First-principles data

Formula & Case & Method & Force pulling the SiF back (at 92.09 fs) [eV/Å] & Force pulling the SiF back (at 119.09 fs) [eV/Å] \\
\hline
Si(110), with one H on each top Si atom, then modified (H replaced by F: 2.4 per nm²) & recoil ejection of SiF from the surface, kick along the outward normal to the group SiF as a whole, which has 3 Si-Si bonds to the surface and whose Si lies 1.31 Å below the highest atom, 1.25 nm² cell at 0 K, one trajectory after a recoil of 10.07 eV & r2SCAN molecular dynamics & 1.04 & 0.30 \\